{"formula": "Sr₃Ti₂NbO₉", "sg": "P3̄m1, no. 164", "xc": "r2SCAN+U", "intensity reflection coefficient at 450 nm [%]": 12, "intensity reflection coefficient at 550 nm [%]": 9, "intensity reflection coefficient at 633 nm [%]": 6, "intensity reflection coefficient at 650 nm [%]": 5}
{"formula": "NiSb2Se4", "sg": "C2/m", "xc": "r2SCAN+rVV10", "closest Ni–Se contact distance [Å]": 2.46, "closest Sb–Se contact distance [Å]": 2.63}
{"formula": "SrBi₂F₁₁", "sg": "Ibam, no. 72", "xc": "r2SCAN", "average QTAIM charge of Sr [e]": 1.78, "average QTAIM charge of Bi [e]": 2.84, "average QTAIM charge of F [e]": -0.68}
{"formula": "yavapaiite (KFe(SO₄)₂)", "xc": "r2SCAN+U", "m_h at 25° to [100] [m_0]": 4.3, "m_h* along b [m_0]": 4.8, "effective mass of holes at 25° to the ab-plane normal [m_0]": 14}